Calculated properties

DFT (PBE) gives NbHf$_{3}$ (No. 25) (on the lattice of Hf3Zr) a density of states within about 0.2 eV of the Fermi level of 1.266 states/eV per atom and a mean Fermi velocity of 2.760 10⁵ m/s.
PBE+D3(BJ) gives Ga$_{2}$Cu$_{2}$Se$_{3}$Te (No. 160) a density of states within about 0.2 eV of the Fermi level of 0.455 states/eV per atom.
revPBE gives Co$_{3}$Pt$_{2}$Fe$_{3}$ (No. 115) (+1% biaxial strain in the (001) plane) a density of states within about 0.2 eV of the Fermi level of 0.974 states/eV per atom, a spin polarisation near the Fermi level of -63.33 % and a largest spin moment on one atom of 2.807 μB.
DFT (r2SCAN) gives Al$_{2}$Cu$_{4}$AgNi (No. 160) a density of states within about 0.2 eV of the Fermi level of 0.292 states/eV per atom.
DFT (PBEsol) predicts that Ta2Nb3N5 (P-6m2) (remark: doubtful) has a density of states within about 0.2 eV of the Fermi level of 0.081 states/eV per atom.
DFT (PBEsol) predicts that NiPd$_{5}$Ge$_{3}$ (No. 38) (+2.4% uniaxial strain along [010]) has a density of states within about 0.2 eV of the Fermi level of 0.237 states/eV per atom, an energy relative to the unstrained cell of 2.709 meV/atom and a uniaxial stress, positive in tension of 2.015 GPa.
PBE+SOC gives SnPdAuTi (No. 216) (at 15 GPa) a density of states within about 0.2 eV of the Fermi level of 0.575 states/eV per atom.
DFT (LDA) predicts that Ru$_{2}$Ni (No. 71) has a density of states within about 0.2 eV of the Fermi level of 0.927 states/eV per atom and a mean Fermi velocity of 3.943 10⁵ m/s.